DFT results

We ran r2SCAN+rVV10 on YScSe3 (R3c) and found that its volume is 26.1 Å³ per atom.

We ran a study of an altermagnet's splitting in HSE06 (with r2SCAN+rVV10's k-mesh correction) on Li2Mn4Se5 (I-4, no. 82) (remark: from a coarse k-mesh) and found that its mean AM spin splitting at the HSE06 level is 0.046 eV.